[PBEsol+DMFT] inverse Heusler Mn2CoSi: largest paramagnetic-state d-shell local moment at long times = 2.768 μ_B, largest equal-time local magnetic moment of any d shell = 3.098 μ_B
[PBEsol+DMFT] MnTi3C2As2 (P3m1, #156): largest paramagnetic-state d-shell local moment at long times = 1.598 μ_B, largest equal-time local magnetic moment of any d shell = 2.408 μ_B
[PBEsol+DMFT] Ti2WSi2 (P4/mbm, #127): largest paramagnetic-state d-shell local moment at long times = 0.083 μ_B, largest equal-time local magnetic moment of any d shell = 1.609 μ_B, effective mass enhancement = 1.081
[PBEsol+DMFT] MnCu3Al4 (P4/mmm, #123), neutral Mn on the Cu site (MnCu) (next to 8 Al and 6 Cu), calculated in a cell of 32 atoms: largest paramagnetic-state d-shell local moment at long times = 2.632 μ_B, largest equal-time local magnetic moment of any d shell = 2.991 μ_B
[PBEsol+DMFT] CoPd2Ni (R3m): largest paramagnetic-state d-shell local moment at long times = 1.649 μ_B, largest equal-time local magnetic moment of any d shell = 1.938 μ_B, effective mass enhancement = 3.584
[PBEsol+DMFT] FeNi2 (P-62m, #189), Au at the Fe position (AuFe) (site 1 of 2), site fraction 1/9: largest paramagnetic-state d-shell local moment at long times = 2.445 μ_B, largest equal-time local magnetic moment of any d shell = 2.700 μ_B
[PBEsol+DMFT] RhCo3Al4 (P4/mmm), neutral Co vacancy (site 1 of 2), 32-atom cell: largest paramagnetic-state d-shell local moment at long times = 0.249 μ_B, largest equal-time local magnetic moment of any d shell = 1.350 μ_B
[PBEsol+DMFT] MnPt5Ni6 (Cmmm), (010) surface, 11.2 Å film: largest paramagnetic-state d-shell local moment at long times = 3.734 μ_B, largest equal-time local magnetic moment of any d shell = 3.867 μ_B